Simulation summary

With GGA-PBE, we obtain for a (100)-oriented surface of Au$_3$In intermetallic (#139) (4.1 Å thick film) (remark: doubtful: it includes the strain energy of another functional's geometry) a surface energy of 0.63 J/m2.
Experiment gives Ta (Im-3m) a mean surface energy of 2.5 J/m² (at the melting point). With rVV10, we obtain for a (001)-oriented surface of α-tantalum metal (14.8 Å thick film) (remark: doubtful: it includes the strain energy of another functional's geometry) a surface energy of 2.75 J/m2.
With GGA-PBEsol, we obtain for a (100)-oriented surface of epsilon-dititanium nitride (7.4 Å thick film) a surface energy of 3.03 J/m2.
With PET-OMat-S (machine-learned potential), we obtain for a (10$\bar{1}$0)-oriented surface of cadmium manganese telluride CdMn$_3$Te$_4$ (#164) (11.0 Å thick film) (remark: not the ground state) a surface energy of 0.29 J/m2.